ML MoTe2/Ti (10-10) | r²SCAN+rVV10 with HSE06 band edges (remark: the sheet didn't stay whole; this method failed a lab check: a barrier's change between two contacts, against spectra) | electron Schottky barrier: 0.742 eV | hole Schottky barrier: 0.634 eV
SiGe (110)–PtBi2 interface | r2SCAN | interfacial energy: 0.95 J/m²
WSe2 (0001) with a Co2FeAl (111) overlayer | r²SCAN+rVV10 with HSE06 band edges (remark: this method failed a lab check: a barrier's change between two metals on one substrate) | electron Schottky barrier: 0.54 eV | hole Schottky barrier: 0.87 eV
BiInO3/BiScO3, strained to BaSnO3 (001) | a dielectric-dependent hybrid + spin-orbit coupling | valence band discontinuity ΔEv (positive if higher in BiInO3): 0.113 eV | theoretical band gap of BiInO3: 3.381 eV | theoretical band gap of BiScO3: 3.422 eV
Fe(110) on N-ended Ta2N(11−21) (ε-Fe2N structure) | r²SCAN+rVV10 (remark: this method failed its lab check) | work of separation: 3.29 J/m² | interfacial work of adhesion (bounded above by 2γ of the metal): 3.29 J/m² | contact angle (CA): 81 degrees
Co(0001) on BaO(001) (rock salt structure) | r²SCAN+rVV10 with HSE06 band edges | electron Schottky barrier: 1.48 eV
NiAl (110) bonded to Sr-terminated orthorhombic perovskite-structured SrHfO3 (010) | r²SCAN+rVV10 | separation between the metal and substrate slabs: 2.68 Å
TiN(001) on NbN(110) (rock salt structure) | r²SCAN+rVV10 | separation between the metal and substrate slabs: 2.09 Å
Rb2O (110)/CaF2 (110) interface | r²SCAN+rVV10 | work of separation: 0.86 J/m² | shortest nearest-neighbor distance across the interface: 2.15 Å | interface dipole barrier: -0.62 eV
AgAlSe2 (101) on an AgGaS2 (101) substrate | r²SCAN+rVV10 with HSE06 band edges (remark: not checked against measurements) | valence band discontinuity ΔEv (positive if higher in AgAlSe2): 0.18 eV | conduction band discontinuity ΔEc (positive if higher in AgAlSe2): 0.22 eV
BAs (001)–Zr2Ni interface | r2SCAN | interfacial energy: -0.31 J/m²
NbIr3 (110)/YNiSb (110) interface | r²SCAN+rVV10 | shortest nearest-neighbor distance across the interface: 2.45 Å | interface dipole barrier: 1.01 eV
cubic GaN (111)A on a WSe2 (0001) substrate | r²SCAN+rVV10 with HSE06 band edges | valence band discontinuity ΔEv (positive if higher in GaN): -0.34 eV | conduction band discontinuity ΔEc (positive if higher in GaN): 1.24 eV
a-Al2O3 with a crystalline W3TaC4 overlayer, with 7 interfacial O atoms per nm² | r2SCAN (remark: a learned potential made the glass) | metal work function after separation from the dielectric: 5.425 eV
a-Al2O3 with a largely disordered NiTa overlayer | r2SCAN (remark: a learned potential made the glass; this method failed its lab check) | effective work function: 3.729 eV
InAlAs2 (001)–Mo2N interface | r²SCAN with HSE06 band edges (remark: this method failed its lab check) | electron Schottky barrier: 0.25 eV | hole Schottky barrier: 1.11 eV
a-ZrO2 with a CoIn overlayer | r²SCAN with HSE06 band edges (remark: a learned potential made the glass; doubtful) | hole Schottky barrier: 3.89 eV
Pd (111)/NiCl2 (0001) interface | r²SCAN+rVV10 | shortest nearest-neighbor distance across the interface: 2.79 Å | interface dipole barrier: 0.28 eV
Ta (110) bonded to TiSi2 (001) (C54 type) | r²SCAN+rVV10 (remark: this method failed its lab check) | work of separation: 4.82 J/m² | interfacial work of adhesion (bounded above by 2γ of the metal): 4.82 J/m² | contact angle (CA): 47 degrees
XeF4 (11-1)/MgWO4 (11-1) interface | r²SCAN+rVV10 | work of separation: 0.42 J/m² | shortest nearest-neighbor distance across the interface: 2.08 Å | interface dipole barrier: -0.67 eV
F-43m CdS(110) on R-3m KPrS2(10-14) | r²SCAN+rVV10 | work of separation: 0.68 J/m² | shortest nearest-neighbor distance across the interface: 2.63 Å | interface dipole barrier: 1.77 eV
a-HfSiO4 with a crystalline Ag3Ti overlayer, with 2 interfacial O atoms per nm² | r2SCAN (remark: a learned potential made the glass) | metal work function after separation from the dielectric: 4.392 eV | work of adhesion Wad for rigid separation: 1.835 J/m²
amorphous SiO2/largely crystalline HfO2 stack with an Mo–In oxide layer, 75% Mo and 25% In | r²SCAN with HSE06's opening (remark: a learned potential made the glass) | theoretical Eg(slab): 3.125 eV
a-ZrO2 with a crystalline Al overlayer | r2SCAN (remark: a learned potential made the glass) | metal work function after separation from the dielectric: 4.173 eV | work of adhesion Wad for rigid separation: 2.433 J/m²
Zr2Ni (101)/Nb2B3 (010) interface | r²SCAN+rVV10 | work of separation: 4.29 J/m² | shortest nearest-neighbor distance across the interface: 2.28 Å | work function difference (Zr2Ni minus Nb2B3): -0.58 eV
amorphous Hf0.8Mg0.2O1.1N0.47 on 4H-SiC | r²SCAN with hybrid band edges (remark: a learned potential made the glass) | valence band discontinuity ΔEv (positive if higher in 4H-SiC): 1.061 eV
Ir (001) bonded to orthorhombic perovskite-structured NaTaO3 (120) | r²SCAN+rVV10 (remark: this method failed a lab check: a work of adhesion's change between two substrates) | work of separation: 1.32 J/m² | interfacial work of adhesion (bounded above by 2γ of the metal): 1.32 J/m² | contact angle (CA): 129 degrees
Y2Si2O7 (110) with a LaNi2 (100) overlayer | r²SCAN+rVV10 with HSE06 band edges (remark: this method failed a lab check: a barrier's change between two metals on one substrate) | electron Schottky barrier: 1.70 eV | hole Schottky barrier: 4.92 eV
crystalline PtRe on amorphous Al2O3 with 7 O/nm² between them | r2SCAN (remark: a learned potential made the glass; this method failed its lab check) | effective work function: 6.483 eV
monoclinic HfZrO4 (102) [ferroelectric hafnia (210)] on a MgMoN2 (0001) substrate | r²SCAN+rVV10 with HSE06 band edges | valence band discontinuity ΔEv (positive if higher in HfZrO4): -4.24 eV | conduction band discontinuity ΔEc (positive if higher in HfZrO4): 0.20 eV
Al0.1875Ga0.8125N/In0.125Al0.75Ga0.125N on GaN(0001) | HSE06 + spin-orbit coupling | conduction band discontinuity ΔEc (positive if higher in In0.125Al0.75Ga0.125N): 0.293 eV | theoretical band gap of Al0.1875Ga0.8125N: 3.572 eV | theoretical band gap of In0.125Al0.75Ga0.125N: 4.084 eV
Ge2As2Te5 (0001)/BaSnO3 (100) interface | r²SCAN+rVV10 | work of separation: 0.48 J/m² | shortest nearest-neighbor distance across the interface: 3.10 Å | interface dipole barrier: -0.62 eV